At the PBE level, rutile (titanium(IV) oxide) (remark: doubtful) shows an electron band mass of 0.87 mₑ. As measured, TiO2 (anatase, I41/amd) has an electron mass of 1 m_e (approximate). According to PBE, SrCd2As2 (P-3m1) has a V/N of 26.8 Å³/atom.